DFT-PBEsol predicts that neutral Cu_Al (site 5 of 5) in Cu-Al compound CuAl7 [P2/m, No. 10] (32-atom cell) has a N(E) within ~0.4 eV of EF of 0.376 states/eV per atom. optB88-vdW predicts that In substituting for Ti in TiMoS4 [P-6m2] (1 in 4) has a N(E) within ~0.4 eV of EF of 0.248 states/eV per atom. DFT-PBE predicts that neutral Va_Co in SrCo2As2 (strontium cobalt arsenide) [I4/mmm, No. 139] (25-atom cell) has a N(E) within ~0.4 eV of EF of 0.700 states/eV per atom, a spin polarisation of the electronic states near the Fermi level of 12.52 %, a M_tot per cell of 3.75 μ_B and a highest spin magnetic moment among all atomic sites of 0.653 μ_B. DFT-r2SCAN gives Hf2ZrCN2 [Pm, No. 6] a N(E) within ~0.4 eV of EF of 0.257 states/eV per atom. DFT-r2SCAN predicts that LaThRu6B4 [P6/mmm] has a N(E) within ~0.4 eV of EF of 0.643 states/eV per atom, a G_VRH of 103.7 GPa, a Young's modulus (Voigt–Reuss–Hill average) of 270.6 GPa, an elastic constant C11 of 393.0 GPa, an elastic constant C12 of 177.4 GPa and an elastic constant C13 of 143.0 GPa. WC predicts that CaCu5-type LaCu5 has a N(E) within ~0.4 eV of EF of 0.622 states/eV per atom. DFT-PBEsol predicts that C_N (next to 1 Ti and 5 Zr) in Zr3TiN4 (zirconium titanium nitride) [P4/mmm, No. 123] (1 in 16) has a N(E) within ~0.4 eV of EF of 0.359 states/eV per atom. DFT-r2SCAN gives As substituting for Ge in Si4C3Ge [Amm2] (1 in 4) a N(E) within ~0.4 eV of EF of 0.095 states/eV per atom. DFT-PBEsol gives Fe [Fm-3m] a N(E) within ~0.4 eV of EF of 1.616 states/eV per atom and a highest spin magnetic moment among all atomic sites of 0.003 μ_B. Experiment gives Fe (γ (fcc), Fm-3m) an ordered moment of 0.7 μB (for Fe, approximate, metastable γ-Fe at low temperature). PBE+D3(BJ) gives Cl_Se (next to 3 W) in NbWSe4 (niobium tungsten selenide) [P-6m2, No. 187] (6.25% Cl) a N(E) within ~0.4 eV of EF of 0.383 states/eV per atom. DFT-r2SCAN predicts that neutral Va_Co (site 1 of 2) in Ti-Mo-Co compound TiMoCo6 [P-6m2, No. 187] (24-atom cell) has a N(E) within ~0.4 eV of EF of 1.006 states/eV per atom. DFT-r2SCAN gives neutral Mo_Ti in TiMoSi2 (titanium molybdenum silicide) [Pmn21, No. 31] (32-atom cell) a N(E) within ~0.4 eV of EF of 0.538 states/eV per atom. DFT-PBEsol predicts that Hg_Al in CsCl-type ruthenium aluminide (1 in 16) has a N(E) within ~0.4 eV of EF of 0.738 states/eV per atom. DFT-PBEsol gives Cu substituting for Fe in a sheet of FeGa2S4 (1 in 4) a N(E) within ~0.4 eV of EF of 0.502 states/eV per atom, a spin polarisation of the electronic states near the Fermi level of -38.51 %, a M_tot per cell of 10.34 μ_B and a highest spin magnetic moment among all atomic sites of 2.933 μ_B. DFT-PBE predicts that Pt3Se2Te4 [Cm, No. 8] has a N(E) within ~0.4 eV of EF of 0.339 states/eV per atom. DFT-PBEsol predicts that a neutral Fe vacancy in ilmenite TiFeO3 [R-3] (40-atom cell) has a N(E) within ~0.4 eV of EF of 0.365 states/eV per atom, a spin polarisation of the electronic states near the Fermi level of -99.47 %, a M_tot per cell of 30 μ_B and a highest spin magnetic moment among all atomic sites of 3.432 μ_B. DFT-r2SCAN gives VNbS4 (vanadium niobium sulfide) [P-6m2, No. 187] a N(E) within ~0.4 eV of EF of 0.442 states/eV per atom, a spin polarisation of the electronic states near the Fermi level of 4.66 % and a highest spin magnetic moment among all atomic sites of 0.997 μ_B. r2SCAN+D3(BJ) gives I_Te (site 2 of 2) in Hf4TaS6Te4 [P-3m1, No. 164] (1 in 16) a N(E) within ~0.4 eV of EF of 0.340 states/eV per atom. DFT-PBE predicts that neutral Va_Au (site 1 of 3) in Ba-Ta-Au-Al compound BaTaAu4Al4 [P4mm, No. 99] (30-atom cell) has a N(E) within ~0.4 eV of EF of 0.452 states/eV per atom. DFT-PBEsol gives Hf substituting for Ti in alpha-Ti [P63/mmc] (6.25% Hf) a N(E) within ~0.4 eV of EF of 1.203 states/eV per atom. PBE+D3(BJ) predicts that I_Se (site 3 of 3) in Pt2SSe3 [P3m1, No. 156] (8.33% I) has a N(E) within ~0.4 eV of EF of 0.304 states/eV per atom. DFT-r2SCAN gives Zn_Cu (site 2 of 3) in eta2-AlCu (6.67% Zn) a N(E) within ~0.4 eV of EF of 0.206 states/eV per atom. DFT (LDA) gives the Ni-Cu compound NiCu [P-6m2, No. 187] a N(E) within ~0.4 eV of EF of 1.186 states/eV per atom. DFT-PBEsol predicts that Ta_V (6-fold site) in V3B2 (vanadium boride) [P4/mbm, No. 127] (1 in 18) has a N(E) within ~0.4 eV of EF of 0.398 states/eV per atom.